Formula, Symmetry, Theory, Computed direct band gap [eV]
CS₂ (carbon bisulfide), #136, r²SCAN0, 5.003